Ru<sub>2</sub>Co<sub>4</sub>InAl (R-3m, No. 166) was studied in DFT-PBE (remark: doubtful), where its density of electronic states g(E) within roughly 0.2 eV on either side of the Fermi level equals 0.682 states/eV per atom and its DOS spin polarization near E<sub>F</sub> equals -25.49 %. ZrSi<sub>3</sub>C<sub>4</sub> (Pmm2, No. 25) was studied in rev-vdW-DF2, where its density of electronic states g(E) within roughly 0.2 eV on either side of the Fermi level equals 0.168 states/eV per atom. NiAl (R-3m, No. 166) was studied in DFT-PBE, where its density of electronic states g(E) within roughly 0.2 eV on either side of the Fermi level equals 0.378 states/eV per atom and its ⟨v<sub>F</sub>⟩ equals 6.555 10⁵ m/s. Within DFT (LDA), α-Ge is found to have a density of electronic states g(E) within roughly 0.2 eV on either side of the Fermi level of 0.025 states/eV per atom. Within DFT (LDA), Na (P6<sub>3</sub>/mmc, No. 194) is found to have a density of electronic states g(E) within roughly 0.2 eV on either side of the Fermi level of 0.438 states/eV per atom and a ⟨v<sub>F</sub>⟩ of 10.94 10⁵ m/s. Within DFT-r2SCAN, Ag<sub>5</sub>In<sub>4</sub>Sn (Cm, No. 8) (ε<sub>biax</sub> = +2% in the (010) plane, all other strains zero) is found to have a density of electronic states g(E) within roughly 0.2 eV on either side of the Fermi level of 0.330 states/eV per atom and an average in-plane normal stress (+ tensile, − compressive) of 2.403 GPa. ZrWMo2N4 (P2/m) (+3% uniaxial strain along [010]) was studied in RPBE, where its density of electronic states g(E) within roughly 0.2 eV on either side of the Fermi level equals 0.462 states/eV per atom. Within DFT-PBE, TiMoN (I-4m2, No. 119) (-0.8% biaxial strain parallel to (001)) is found to have a density of electronic states g(E) within roughly 0.2 eV on either side of the Fermi level of 0.569 states/eV per atom, an E<sub>strained</sub> − E<sub>unstrained</sub> of 2.324 meV per atom and an average in-plane normal stress (+ tensile, − compressive) of -3.636 GPa. Ni<sub>4</sub>AgCuSn<sub>2</sub> (P4/mmm, No. 123) (uniaxial strain ∥ [100]: -0.5%) was studied in DFT-PBE, where its density of electronic states g(E) within roughly 0.2 eV on either side of the Fermi level equals 0.642 states/eV per atom. TaMoSe2Te2 (P-6m2) (+1.2% uniaxial strain along [1-100]) was studied in rev-vdW-DF2, where its density of electronic states g(E) within roughly 0.2 eV on either side of the Fermi level equals 0.577 states/eV per atom, its E<sub>strained</sub> − E<sub>unstrained</sub> equals 1.258 meV per atom and its longitudinal stress in uniaxial tension (+) or compression (−) equals 1.454 GPa. MnBi (P63/mmc) (at 6 GPa) was studied in DFT-PBEsol (remark: doubtful: the average over energy may be far from the value at the Fermi level itself, and can even change the other way), where its density of electronic states g(E) within roughly 0.2 eV on either side of the Fermi level equals 0.664 states/eV per atom, its ⟨v<sub>F</sub>⟩ equals 4.424 10⁵ m/s and its DOS spin polarization near E<sub>F</sub> equals -13.92 %. HfCoNiSi<sub>2</sub> (I-4m2, No. 119) was studied in vdW-DF-cx, where its density of electronic states g(E) within roughly 0.2 eV on either side of the Fermi level equals 0.745 states/eV per atom. TaBGe<sub>2</sub> (R3m, No. 160) (in the VBGe<sub>2</sub> lattice) was studied in DFT-PBE, where its density of electronic states g(E) within roughly 0.2 eV on either side of the Fermi level equals 0.479 states/eV per atom and its ⟨v<sub>F</sub>⟩ equals 5.728 10⁵ m/s. Within DFT (LDA), Cr3GaP (Pm-3m) is found to have a density of electronic states g(E) within roughly 0.2 eV on either side of the Fermi level of 0.844 states/eV per atom, a DOS spin polarization near E<sub>F</sub> of -14.51 %, a G<sub>H</sub> of 49.87 GPa, an aggregate Young's modulus Y (VRH) of 131.1 GPa, a C11 of 333.8 GPa and a C12 of 9.07 GPa. SrCaRu2O6 (I-42m) was studied in DFT-PBEsol, where its density of electronic states g(E) within roughly 0.2 eV on either side of the Fermi level equals 0.590 states/eV per atom, its DOS spin polarization near E<sub>F</sub> equals -22.07 % and its maximum local spin moment equals 0.855 μ_B. Within DFT-PBEsol, InAlTe<sub>2</sub> (R-3m, No. 166) (uniaxial strain ∥ [11-20]: -2.4%) is found to have a density of electronic states g(E) within roughly 0.2 eV on either side of the Fermi level of 0.230 states/eV per atom, a ⟨v<sub>F</sub>⟩ of 6.990 10⁵ m/s, an E<sub>strained</sub> − E<sub>unstrained</sub> of 2.178 meV per atom and a longitudinal stress in uniaxial tension (+) or compression (−) of -1.098 GPa. Within MS2, CuInTe<sub>2</sub> (R3m, No. 160) (+1.6% biaxial strain parallel to (0001)) is found to have a density of electronic states g(E) within roughly 0.2 eV on either side of the Fermi level of 0.095 states/eV per atom. Within DFT (LDA), AuInSn<sub>2</sub> (P-6m2, No. 187) (remark: doubtful) is found to have a density of electronic states g(E) within roughly 0.2 eV on either side of the Fermi level of 0.426 states/eV per atom. Hf<sub>2</sub>Zr<sub>2</sub>C<sub>3</sub>N (R-3m, No. 166) was studied in LAK, where its density of electronic states g(E) within roughly 0.2 eV on either side of the Fermi level equals 0.135 states/eV per atom. BaMnIrAs2 (I-4m2) was studied in DFT-PBE, where its density of electronic states g(E) within roughly 0.2 eV on either side of the Fermi level equals 0.522 states/eV per atom, its DOS spin polarization near E<sub>F</sub> equals 5.84 % and its maximum local spin moment equals 2.652 μ_B. CoZnTe<sub>2</sub> (R3m, No. 160) (uniaxial strain ∥ [1-100]: -1.5%) was studied in DFT-PBE, where its density of electronic states g(E) within roughly 0.2 eV on either side of the Fermi level equals 0.490 states/eV per atom, its ⟨v<sub>F</sub>⟩ equals 3.798 10⁵ m/s, its DOS spin polarization near E<sub>F</sub> equals -6.57 % and its maximum local spin moment equals 1.708 μ_B. Within DFT-PBEsol, AuAg7InGa (Pm) is found to have a density of electronic states g(E) within roughly 0.2 eV on either side of the Fermi level of 0.272 states/eV per atom. Within DFT-r2SCAN, hexagonal close-packed La is found to have a density of electronic states g(E) within roughly 0.2 eV on either side of the Fermi level of 1.911 states/eV per atom and a ⟨v<sub>F</sub>⟩ of 3.551 10⁵ m/s. Within RPBE, La<sub>2</sub>WTe<sub>6</sub> (R-3, No. 148) (1.5 GPa) is found to have a density of electronic states g(E) within roughly 0.2 eV on either side of the Fermi level of 0.697 states/eV per atom.